{"compound": "MnF2", "space_group": "P-31m", "method": "r2SCAN+U", "ρ_calc [g cm⁻³]": 3.99, "expt.": "MnF2 (P42/mnm): density = 3.98 g/cm³ (given as specific gravity)"}
{"compound": "NiAl3Ge3", "space_group": "Pmm2", "method": "r2SCAN", "ρ_calc [g cm⁻³]": 4.69, "energy above the convex hull of competing phases [meV per atom]": 46, "cohesive energy per atom [eV per atom]": 4.06, "density of states at the Fermi level [per eV per atom]": 0.22}
{"compound": "In3AsS6", "space_group": "C2/c", "method": "r2SCAN+rVV10", "ρ_calc [g cm⁻³]": 4.28, "energy above the convex hull of competing phases [meV per atom]": 26, "cohesive energy per atom [eV per atom]": 3.54}
{"compound": "rhombohedral AlGaO₂", "space_group": "R-3m", "method": "r2SCAN", "ρ_calc [g cm⁻³]": 5.19, "energy above the convex hull of competing phases [meV per atom]": 97, "cohesive energy per atom [eV per atom]": 5.44, "density of states at the Fermi level [per eV per atom]": 0.01}
{"compound": "monoclinic CeO₄Ti", "space_group": "C2/c", "method": "r2SCAN", "ρ_calc [g cm⁻³]": 5.80, "cohesive energy per atom [eV per atom]": 6.83}
{"compound": "orthorhombic zirconium dicarbonate", "space_group": "Fdd2", "method": "r2SCAN+rVV10", "ρ_calc [g cm⁻³]": 3.39, "energy above the convex hull of competing phases [meV per atom]": 3, "cohesive energy per atom [eV per atom]": 6.46}
{"compound": "tetragonal As₂Se₃Si₃", "space_group": "P-4", "method": "r2SCAN+rVV10", "ρ_calc [g cm⁻³]": 4.25, "energy above the convex hull of competing phases [meV per atom]": 59, "cohesive energy per atom [eV per atom]": 3.86}
{"compound": "orthorhombic Au₅BeSb₃V", "space_group": "Fmmm", "method": "r2SCAN+rVV10", "ρ_calc [g cm⁻³]": 12.07, "energy above the convex hull of competing phases [meV per atom]": 46, "cohesive energy per atom [eV per atom]": 3.70, "density of states at the Fermi level [per eV per atom]": 0.37}